Computed values

Mn$_{3}$Al$_{9}$Si [P6$_{3}$/mmc, No. 194], manganese-site vanadium, on 1 of 6 sublattice sites
functional: PBEsol
remark: doubtful
substitution energy: 0.29 eV

MgZn3O4 [Cmmm], Cd substituting for Zn (site 2 of 2), 1 in 12
functional: HSE06
remark: doubtful: it includes the strain energy of another functional's geometry
substitution energy: 1.43 eV

wolframite-type scandium niobate, scandium-site gadolinium (Gd$_\text{Sc}$), on 1 of 4 sublattice sites
functional: r²SCAN
substitution energy: 0.30 eV

Ta2V3Co [R-3m], Ti substituting for V, 1 in 12
functional: PBEsol
substitution energy: 0.18 eV

BaPtPd$_{2}$Ga$_{4}$ [R$\bar{3}$m, No. 166], gallium-site indium (In$_\text{Ga}$) (13-fold site), on 1 of 16 sublattice sites
functional: PBEsol
substitution energy: 0.34 eV

Ta$_{2}$Mo$_{3}$ [I4/mmm, No. 139], molybdenum-site rhenium (Re$_\text{Mo}$) (14-fold site), on 1 of 15 sublattice sites
functional: optB86b-vdW
remark: doubtful: it includes the strain energy of another functional's geometry
substitution energy: -0.35 eV

rutile-type iridium oxide, iridium-site copper (Cu$_\text{Ir}$), on 1 of 16 sublattice sites
functional: r²SCAN
substitution energy: 0.99 eV

HfZr$_{4}$TiN$_{6}$ [P4mm, No. 99], nitrogen-site carbon (C$_\text{N}$) (site 6 of 6), on 1 of 24 sublattice sites
functional: HSE06
substitution energy: 1.30 eV